Simulation summary

HSE06 on r2SCAN geometries run on In-Zn-O in the amorphous phase (In:Zn at. ratio 1:3), Zn atom (bonded to 4 O; 2.39 Å from the defect) at an O vacancy holding one H (charge +1; as H on metal; the missing O was bonded to 1 In and 3 Zn; nearest metals Zn at 1.9 Å, Zn at 2.0 Å, In at 2.3 Å, Zn at 2.4 Å and Zn at 3.1 Å) (remark: such values missed their lab check; a learned potential made the glass) finished: electric quadrupole interaction constant C_Q(⁶⁷Zn) = 40.6 MHz
LAK on r2SCAN geometries run on a-InGaZnO₄, Zn atom (bonded to 4 O; 3.77 Å from the defect) at an O vacancy (charge 0; the missing O was bonded to 1 In and 2 Zn; nearest metals Zn at 1.9 Å, In at 1.9 Å, Zn at 2.3 Å, Ga at 2.8 Å and Ga at 3.0 Å) (remark: such values missed their lab check; a learned potential made the glass) finished: electric quadrupole interaction constant C_Q(⁶⁷Zn) = -15.8 MHz
DFT-r2SCAN run on In-Zn-O in the amorphous phase (In:Zn at. ratio 5:1), Zn atom (bonded to 4 O at 1.89 to 2.08 Å), quenched sample no. 1, free of defects (remark: such values missed their lab check; a learned potential made the glass) finished: electric quadrupole interaction constant C_Q(⁶⁷Zn) = -17.1 MHz, electric-field-gradient (EFG) asymmetry η = 0.52
DFT-r2SCAN run on amorphous In-Ga-Zn oxide (In:Ga:Zn = 1:1:2), Zn atom (bonded to 3 O and 2 H; to 4 O without the defect; 1.71 Å from the defect) at an O vacancy holding two H (charge 0; as two H on metals; the missing O was bonded to 1 In and 3 Zn; nearest metals Zn at 1.8 Å, In at 2.1 Å, Zn at 2.1 Å, Zn at 2.6 Å and Zn at 3.5 Å) (remark: such values missed their lab check; a learned potential made the glass) finished: electric quadrupole interaction constant C_Q(⁶⁷Zn) = 37.7 MHz, electric-field-gradient (EFG) asymmetry η = 0.59
DFT-r2SCAN run on amorphous InGaZnO_x (In/Ga/Zn molar ratio 1/3/6), Zn atom (bonded to 4 O; 3.47 Å from the defect) at an O vacancy holding one H (charge +1; as H on metal; the missing O was bonded to 1 Ga and 3 Zn; nearest metals Zn at 1.8 Å, Zn at 1.9 Å, Zn at 2.3 Å, Ga at 2.8 Å and Zn at 3.3 Å) (remark: such values missed their lab check; a learned potential made the glass) finished: electric quadrupole interaction constant C_Q(⁶⁷Zn) = 19.4 MHz, electric-field-gradient (EFG) asymmetry η = 0.89
LAK on r2SCAN geometries run on In-Zn-O in the amorphous phase (In:Zn at. ratio 1:5), Zn atom (neighbours O at 1.91, 1.92 and 1.94 Å; nearest metal Zn at 2.99 Å; 2.37 Å from the defect) at an O vacancy (charge +2; the missing O was bonded to 4 Zn; nearest metals Zn at 2.0 Å, Zn at 2.4 Å, Zn at 2.4 Å, Zn at 2.5 Å and Zn at 3.2 Å) (remark: such values missed their lab check; a learned potential made the glass; includes a lasting rearrangement of the glass) finished: electric quadrupole interaction constant C_Q(⁶⁷Zn) = 53.0 MHz, electric-field-gradient (EFG) asymmetry η = 0.10
LAK on r2SCAN geometries run on amorphous InGaZnO_x (In/Ga/Zn molar ratio 2/1/1), Zn atom (bonded to 5 O; 3.51 Å from the defect) at an O vacancy holding one H (charge -1; as H on metal; the missing O was bonded to 3 In and 1 Zn; nearest metals Zn at 1.9 Å, In at 2.2 Å, In at 2.2 Å, In at 2.8 Å and Zn at 3.5 Å) (remark: such values missed their lab check; a learned potential made the glass; it may ionize in a larger cell; metals trap two of the electrons, and in HSE06 such forms are almost never as stable as charge +1) finished: electric quadrupole interaction constant C_Q(⁶⁷Zn) = -12.5 MHz
HSE06 on r2SCAN geometries run on amorphous InGaZnO_x (In/Ga/Zn molar ratio 4/2/3), Zn atom (bonded to 4 O; to 5 O without the defect; 2.37 Å from the defect) at an O vacancy holding two H (charge +2; as one H on metal and a hydroxyl; the missing O was bonded to 1 In, 1 Ga and 2 Zn; nearest metals Ga at 1.8 Å, Zn at 2.1 Å, In at 2.5 Å, Zn at 2.9 Å and Zn at 3.5 Å) (remark: such values missed their lab check; a learned potential made the glass) finished: electric quadrupole interaction constant C_Q(⁶⁷Zn) = -14.8 MHz
HSE06 on r2SCAN geometries run on amorphous InGaZnO_x (In/Ga/Zn molar ratio 4/1/1), Zn atom (neighbours O at 1.86, 1.86 and 2.01 Å; nearest metal In at 3.02 Å; 2.51 Å from the defect) at an O vacancy (charge +2; the missing O was bonded to 3 In and 1 Zn; nearest metals In at 2.4 Å, In at 2.4 Å, In at 2.5 Å, Zn at 2.5 Å and Zn at 3.2 Å) (remark: such values missed their lab check; a learned potential made the glass) finished: electric quadrupole interaction constant C_Q(⁶⁷Zn) = 49.1 MHz, electric-field-gradient (EFG) asymmetry η = 0.76
DFT-r2SCAN run on amorphous InGaZnO_x (In/Ga/Zn molar ratio 1/1/4), Zn atom (bonded to 4 O; 3.64 Å from the defect) at an O vacancy (charge +2; the missing O was bonded to 2 Ga and 1 Zn; nearest metals Zn at 2.6 Å, Ga at 3.0 Å, Zn at 3.1 Å, Ga at 3.1 Å and In at 3.1 Å) (remark: such values missed their lab check; a learned potential made the glass; includes a lasting rearrangement of the glass; the sign means little, as η is near 1) finished: electric quadrupole interaction constant C_Q(⁶⁷Zn) = -16.4 MHz, electric-field-gradient (EFG) asymmetry η = 0.97
HSE06 on r2SCAN geometries run on amorphous In-Ga-Zn oxide (In:Ga:Zn = 5:1:6), Zn atom (neighbours O at 1.94, 1.97, 2.07 and 2.42 Å; H at 1.64 Å; nearest metal Zn at 2.93 Å; 1.64 Å from the defect) at an O vacancy holding one H (charge +1; as H on metal; the missing O was bonded to 1 In and 3 Zn; nearest metals Zn at 1.8 Å, In at 2.1 Å, Zn at 2.4 Å, Zn at 2.4 Å and In at 3.6 Å) (remark: such values missed their lab check; a learned potential made the glass) finished: electric quadrupole interaction constant C_Q(⁶⁷Zn) = -18.2 MHz, electric-field-gradient (EFG) asymmetry η = 0.13
DFT-r2SCAN run on Ga-Zn-O in the amorphous phase (Ga:Zn at. ratio 1:5), Zn atom (bonded to 4 O; 3.77 Å from the defect) at interstitial H (charge -1; as a hydroxyl; nearest metals Ga at 2.4 Å, Zn at 2.5 Å, Zn at 2.5 Å, Zn at 2.6 Å and Zn at 3.0 Å) (remark: such values missed their lab check; a learned potential made the glass; it may ionize in a larger cell; metals trap two of the electrons, and in HSE06 such forms are almost never as stable as charge +1; includes a lasting rearrangement of the glass) finished: electric quadrupole interaction constant C_Q(⁶⁷Zn) = -19.8 MHz, electric-field-gradient (EFG) asymmetry η = 0.69
DFT-r2SCAN run on amorphous InGaZnO_x (In/Ga/Zn molar ratio 2/1/2), Zn atom (bonded to 6 O; 2.67 Å from the defect) at an O vacancy holding two H (charge +2; as one H on metal and a hydroxyl; the missing O was bonded to 3 In and 1 Ga; nearest metals Ga at 1.8 Å, In at 2.3 Å, In at 2.5 Å, In at 2.5 Å and Ga at 3.6 Å) (remark: such values missed their lab check; a learned potential made the glass) finished: electric quadrupole interaction constant C_Q(⁶⁷Zn) = 15.6 MHz, electric-field-gradient (EFG) asymmetry η = 0.44
DFT-r2SCAN run on Ga-Zn-O in the amorphous phase (Ga:Zn at. ratio 1:1), Zn atom (bonded to 4 O at 1.87 to 2.02 Å), quenched sample no. 1, free of defects (remark: such values missed their lab check; a learned potential made the glass) finished: electric quadrupole interaction constant C_Q(⁶⁷Zn) = -18.1 MHz, electric-field-gradient (EFG) asymmetry η = 0.18
HSE06 on r2SCAN geometries run on amorphous In-Ga-Zn oxide (In:Ga:Zn = 3:1:2), Zn atom (bonded to 4 O at 1.91 to 2.00 Å) (the lower in coupling of 2 such), defect-free, quenched sample 1 (remark: such values missed their lab check; a learned potential made the glass) finished: electric quadrupole interaction constant C_Q(⁶⁷Zn) = 14.8 MHz
DFT-r2SCAN run on amorphous In-Ga-Zn oxide (In:Ga:Zn = 1:2:1), Zn atom (bonded to 4 O; 3.78 Å from the defect) at an O vacancy holding one H (charge -1; as H on metal; the missing O was bonded to 1 In, 2 Ga and 1 Zn; nearest metals Ga at 1.6 Å, In at 1.8 Å, Ga at 2.1 Å, Zn at 2.6 Å and Zn at 3.6 Å) (remark: such values missed their lab check; a learned potential made the glass; metals trap two of the electrons, and in HSE06 such forms are almost never as stable as charge +1) finished: electric quadrupole interaction constant C_Q(⁶⁷Zn) = -22.9 MHz, electric-field-gradient (EFG) asymmetry η = 0.44
HSE06 on r2SCAN geometries run on amorphous InGaZnO_x (In/Ga/Zn molar ratio 5/1/3), Zn atom (bonded to 4 O; 3.47 Å from the defect) at an O vacancy (charge +2; the missing O was bonded to 1 Ga and 2 Zn; nearest metals Zn at 2.4 Å, Zn at 2.5 Å, Ga at 2.7 Å, In at 2.9 Å and Ga at 3.4 Å) (remark: such values missed their lab check; a learned potential made the glass) finished: electric quadrupole interaction constant C_Q(⁶⁷Zn) = 33.5 MHz
DFT-r2SCAN run on amorphous InGaZnO_x (In/Ga/Zn molar ratio 1/3/2), Zn atom (bonded to 4 O at 1.91 to 2.14 Å), quenched sample no. 5, free of defects (remark: such values missed their lab check; a learned potential made the glass) finished: electric quadrupole interaction constant C_Q(⁶⁷Zn) = 30.1 MHz, electric-field-gradient (EFG) asymmetry η = 0.14
DFT-r2SCAN run on amorphous InGaZnO_x (In/Ga/Zn molar ratio 3/1/1), Zn atom (bonded to 4 O; to 5 O without the defect; 2.61 Å from the defect) at an O vacancy (charge 0; the missing O was bonded to 2 In and 2 Zn; nearest metals In at 1.7 Å, Zn at 2.1 Å, In at 2.2 Å, Zn at 2.6 Å and Ga at 3.2 Å) (remark: such values missed their lab check; a learned potential made the glass) finished: electric quadrupole interaction constant C_Q(⁶⁷Zn) = 14.7 MHz, electric-field-gradient (EFG) asymmetry η = 0.61